| Crystal | Space group | Case | Method | Formation energy [eV per atom] |
|---|---|---|---|---|
| Bi₈InSe₁₂ | P3̄m1, No. 164 | - | r²SCAN+rVV10 | -0.40 |
| Ti₅V₄C₆ | C2/m, No. 12 | NSP calculation | r2SCAN meta-GGA | -0.78 |
| Ti₄GeN₃ | R3̄m, No. 166 | - | r2SCAN meta-GGA | -1.59 |
| PbS2 | P-3m1 | - | r²SCAN+rVV10 | -0.09 |
| CsGaTe₂ | C2/c, No. 15 | - | r²SCAN+rVV10 | -0.87 |
| Li2ZnF4 | Fd-3m | - | DFT (PBEsol) | -2.66 |
| Zr₂SnN₄ | Fd3̄m, No. 227 | - | r²SCAN+rVV10 | -1.21 |
| V₃W₁₃SnSb | I4mm, No. 107 | - | r2SCAN meta-GGA | 0.05 |
| Sr₁₆Hf₇WO₃₂ | P2/m, No. 10 | - | PBE0 | -3.17 |
| Ca₆SiO₈ | Fm3̄m, No. 225 | - | r2SCAN meta-GGA | -3.11 |
| Ta2WAu | P4/nmm | - | r2SCAN meta-GGA | -0.13 |
| Mg₃Si₄O₁₀(O₂) | Cc, No. 9 | - | r²SCAN+rVV10 | -2.83 |
| K₂PbSnBr₂Cl₄ | P1, No. 1 | - | r²SCAN+rVV10 | -1.59 |
| KTcN₂ | Cmce, No. 64 | - | r²SCAN+rVV10 | -0.33 |
| IrCuGa2 | P4/mmm | - | r2SCAN meta-GGA | -0.20 |
| LaThCN | P4/nmm | - | r2SCAN meta-GGA | -0.96 |
| Bi₃O₂S₂I | P4mm, No. 99 | - | r²SCAN+D4 | -0.87 |
| LiSr₆La₂V₃O₁₆ | P1̄, No. 2 | - | r²SCAN+U | -3.09 |
| Zr₂Nb₂C₃As | P6₃/mmc, No. 194 | - | r2SCAN meta-GGA | -0.84 |
| GdSiO₃ | P2₁/c, No. 14 | - | r2SCAN meta-GGA | -3.14 |
| SbSe₂ | C2/m, No. 12 | - | r²SCAN+rVV10 | -0.20 |
| LiVMoS₄ | Pmma, No. 51 | - | HSE06 hybrid DFT | -1.16 |
| Ta3S2 | I4/mmm | - | r²SCAN+rVV10 | -0.75 |
| Na₇BiS₂ | I4₁md, No. 109 | - | r²SCAN+rVV10 | -0.91 |